{"compound": "GaPt₃Y₄", "space_group": "Pmm2, no. 25", "method": "HSE06 hybrid DFT", "calculated electronic band gap [eV]": 0.00}
{"compound": "Ta4CoCu3Al4", "space_group": "Amm2", "system": "at 10 GPa", "method": "DFT (PBEsol)", "mean density of states in a window of roughly ±0.4 eV centred on E_F [states/eV per atom]": 0.708}
{"compound": "BFeY", "space_group": "P4/nmm, no. 129", "method": "rMS-RPBEl", "remark": "doubtful", "atomic volume [Å^3/atom]": 16.0}
{"compound": "Cd₂GeO₄", "space_group": "I4/mmm, no. 139", "method": "DD-RSH-CAM", "calculated E_g^dir [eV]": 3.708, "median optical transition energy E_med [eV]": 10.59}
{"compound": "TiNi2Al", "space_group": "Fm-3m", "system": "+1.6% biaxial strain in the (001) plane, other dimensions held", "method": "r2SCAN meta-GGA", "nearest-neighbor distance averaged over all atoms [angstrom]": 2.559, "shortest bond length from Al to its first coordination sphere [angstrom]": 2.559, "maximum first-shell bond length around aluminum [angstrom]": 2.559}
{"compound": "Nb₄Ni₉Ti₂", "space_group": "Cm, no. 8", "method": "HSE06 hybrid DFT", "remark": "doubtful: it includes the strain energy of another functional's geometry", "formation energy [eV atom⁻¹]": -0.12}
{"compound": "CaAgAsS4", "space_group": "I-4", "system": "I-4 order with 78% unlike pairs", "method": "HSE06 hybrid DFT", "atomic volume [Å^3/atom]": 27.1}
{"compound": "S₈Sn₂TiW", "space_group": "C2/m, no. 12", "method": "HSE06 hybrid DFT", "remark": "doubtful: it includes the strain energy of another functional's geometry", "formation energy [eV atom⁻¹]": -0.60}
{"compound": "PtCu5Al4", "space_group": "P3m1", "system": "-3.6% biaxial strain in the (0001) plane", "method": "HSE06 hybrid DFT", "calculated electronic band gap [eV]": 0.00}
{"compound": "InSbTe₂", "space_group": "C2/m, no. 12", "method": "DFT-LDA", "remark": "doubtful: it includes the strain energy of another functional's geometry", "formation energy [eV atom⁻¹]": -0.05}
{"compound": "FeRh₅", "space_group": "P4/mmm, no. 123", "method": "r2SCAN-L", "remark": "not the ground state", "mean density of states in a window of roughly ±0.2 eV centred on E_F [states/eV per atom]": 1.280, "spin polarization ratio near the Fermi energy [%]": 2.03, "maximum local spin moment [μ_B]": 2.696}
{"compound": "As₂HfSi₂Zr", "space_group": "P4mm, no. 99", "system": "same cell size and shape as HfZrGe₂As₂", "method": "OFR2", "mean density of states in a window of roughly ±0.2 eV centred on E_F [states/eV per atom]": 0.359}
{"compound": "Fe₆NO", "space_group": "R-3, no. 148", "method": "r2SCAN+rVV10", "magnetization M [μ_B/atom]": 2.19}
{"compound": "PbPd₆Sb", "space_group": "P4/mmm, no. 123", "method": "WC", "mean density of states in a window of roughly ±0.2 eV centred on E_F [states/eV per atom]": 0.485}
{"compound": "CoIn", "space_group": "C2/m, no. 12", "method": "HSE12", "calculated electronic band gap [eV]": 0.00}
{"compound": "Hf5Ga3", "space_group": "P63/mcm", "method": "DFT-LDA", "mean density of states in a window of roughly ±0.4 eV centred on E_F [states/eV per atom]": 0.766}
{"compound": "AuCuNi₂Se₈", "space_group": "C2/m, no. 12", "method": "r2SCAN meta-GGA", "mean density of states in a window of roughly ±0.4 eV centred on E_F [states/eV per atom]": 0.456}
{"compound": "CdSnTe₄Zn₂", "space_group": "I-4, no. 82", "method": "AM05", "hole conductivity effective mass (directional harmonic mean) [m₀]": 0.505}
{"compound": "CFeGaLu₂", "space_group": "P4/mmm, no. 123", "method": "r2SCAN meta-GGA", "atomic volume [Å^3/atom]": 16.5}
{"compound": "InB2NSb2", "space_group": "Cm", "method": "DFT (PBEsol)", "calculated electronic band gap [eV]": 0.00}
{"compound": "Ge₂La₃Ni₂", "space_group": "Immm, no. 71", "method": "r2SCAN meta-GGA", "atomic volume [Å^3/atom]": 23.7}
{"compound": "AlCd₂In₃S₈", "space_group": "R-3m, no. 166", "method": "r2SCAN meta-GGA", "atomic volume [Å^3/atom]": 22.3}
{"compound": "Pt3Ni3Cd2", "space_group": "Pmmm", "method": "r2SCAN meta-GGA", "bulk modulus [GPa]": 181}
{"compound": "O₄Rb₄Ru", "space_group": "C2/m, no. 12", "method": "vdW-DF-cx", "remark": "doubtful: it includes the strain energy of another functional's geometry", "formation energy [eV atom⁻¹]": -1.42}